revPBE run on tetragonal PbSnZr2Ba4O12 in I4/mmm, #139 finished: mixing enthalpy with respect to P4/mmm Ba2ZrPbO6 and P4/mmm Ba2ZrSnO6 = -1.102 meV per atom